Simulation summary

## La2BiS5 [Pbam]
r2SCAN+rVV10 results
magnetic moment: 0.00 μB/atom

## Bi2Ba2OSe4 [P2_1/m]
r2SCAN+rVV10 results
magnetic moment: 0.00 μB/atom

## Cu2MoO6 [P2/c]
r2SCAN results
magnetic moment: 0.00 μB/atom

## Pt3C [C2/m]
r2SCAN results
magnetic moment: 0.00 μB/atom

## ScSr4O5 [R-3m]
r2SCAN results
magnetic moment: 0.04 μB/atom

## AlPO4 [P21]
r2SCAN results
magnetic moment: 0.00 μB/atom

## Zr2Ge [Fddd]
r2SCAN results
magnetic moment: 0.00 μB/atom

## CoCr2VAs3 [C2/m]
r2SCAN+rVV10 results
magnetic moment: 0.70 μB/atom

## Fe15Mn2Er2 [P6_3/mmc]
r2SCAN results
remark: 4f moments left out; the magnetic order is undecided
magnetic moment: 2.36 μB/atom

## IrNi11 [P-3m1]
r2SCAN results
remark: the magnetic order is undecided
magnetic moment: 0.74 μB/atom

## HfSrN2 [P4/nmm]
r2SCAN results
magnetic moment: 0.00 μB/atom

## Ti2Te3 [Pbcn]
r2SCAN+rVV10 results
magnetic moment: 0.40 μB/atom